DFT results

With r2SCAN, we obtain for Ruddlesden-Popper Sr2TiO4 (space group I4/mmm) a magnetic moment of 0.0 μB per atom. With HSE (33% exact exchange) with charged-cell correction, we obtain for lithium-doped ZnO with a dopant concentration of 10^19.5 cm⁻³, annealed at 1100 °C after growth at 1300 °C, an anion share of 1 and a hydrogen partial pressure of 10^0 bar (remark: hydrogen from H2 or its compound with the anion, whichever gives it the lower chemical potential) an acceptor level of 0.499 eV. With HSE (33% exact exchange), we obtain for GaN, doped with 10^15 cm⁻³ Mg, grown at 1000 °C with anion share 1 and 10^0 bar of hydrogen, annealed at 1000 °C (remark: hydrogen from H2 or its compound with the anion, whichever gives it the lower chemical potential) an acceptor level of 0.461 eV. With r²SCAN+D4, we obtain for NeWS2 (space group No. 187) a formation energy of -0.7 eV per atom.